amorphous SiO₂ surface with 4.1 OH groups per nm², band of the bend of CH bonded to two C (mixed with the C-C stretch of CH bonded to two C; the highest in wavenumber of 6 such; one mode per cell) at the reacting site after the step O-H* + SiPh(OMe)3 → O-SiPh(OMe)2* + MeOH, 1.5 nm² cell by r2SCAN+rVV10 (remark: one small patch, and a learned potential made the glass; the product may have lower forms) => proportion of the band due to the named motion 71 %
bare Si(001)-2×1, band of the scissor of SiH2 bonded to Ge and Si (mixed with the scissor of SiH2 bonded to Si; one mode per cell) at the reacting site after the step Si2H6(g) → Si2H5* + H* (at the two atoms of one dimer (bare Si and bare Ge)), 2.4 nm² cell by r2SCAN+rVV10 (remark: the product may have lower forms) => proportion of the band due to the named motion 71 %